{"compound": "ordered TiGa₀.₅Al₁.₅", "space_group": "Cmmm, #65", "method": "PET-OMat-S (machine-learned potential)", "isotropic shear modulus μ (Hill approximation) [GPa]": 70.85, "VRH-averaged elastic modulus E [GPa]": 172.9, "Poisson's ratio (Hill)": 0.220, "polycrystalline P-wave velocity [km s⁻¹]": 6.779, "polycrystalline transverse sound velocity [km s⁻¹]": 4.062, "θD from the mean sound velocity [K]": 532.3}
{"compound": "SrCuGe", "space_group": "P6₃/mmc, #194", "method": "HSE06", "heat of formation [eV per atom]": -0.41}
{"compound": "Ba₂Pb₂As₂O", "space_group": "I4/mmm, #139", "method": "HSE06", "remark": "without LO-TO splitting", "ω_max(Γ) [cm⁻¹]": 199}
{"compound": "MgAg₂SiS₄", "space_group": "I4̄2m, #121", "method": "PET-OMat-S+D3(BJ) (machine-learned potential)", "minimum optical phonon frequency ω_min at the Γ point (imaginary modes negative) [cm⁻¹]": 45.52}
{"compound": "AuCu₇", "space_group": "Fm3̄m, #225", "method": "EAM (force field)", "remark": "without LO-TO splitting", "ω_max(Γ) [cm⁻¹]": 248}
{"compound": "YFeB", "space_group": "P4/nmm, #129", "method": "PBEsol+DMFT", "largest instantaneous d-shell magnetic moment [μ_B]": 1.890}
{"compound": "Ba4GeP", "space_group": "P4/mmm", "method": "HSE06", "remark": "doubtful: it includes the strain energy of another functional's geometry", "heat of formation [eV per atom]": -0.74}
{"compound": "Au₂Cu₂SnSb", "space_group": "R3m, #160", "method": "r2SCAN", "atomic volume [A^3/atom]": 20.0}
{"compound": "Cs₂MnF₅", "space_group": "P4/mmm, #123", "method": "PBEsol", "heat of formation [eV per atom]": -2.71}
{"compound": "MgScAuCu", "space_group": "F4̄3m, #216", "method": "LDA (VWN)", "average DOS within approximately ±0.2 eV of the Fermi level [states/eV per atom]": 0.594, "Fermi-surface average of vF [10⁵ m/s]": 5.730}
{"compound": "MoPt₃Cu₂", "space_group": "P4/mmm, #123", "method": "PET-MAD-S 1.6 (machine-learned potential)", "c44 [GPa]": 123.6, "Poisson's ratio (Hill)": 0.290, "polycrystalline P-wave velocity [km s⁻¹]": 4.559, "polycrystalline transverse sound velocity [km s⁻¹]": 2.478, "θD from the mean sound velocity [K]": 340.8}
{"compound": "NaCuGaBO₄", "space_group": "I4̄, #82", "system": "on the lattice of CuAgGaBO4", "method": "r2SCAN", "mean nearest-neighbour (NN) spacing [Å]": 1.727, "average distance from the Na site to its 4 nearest neighbors [Å]": 2.324}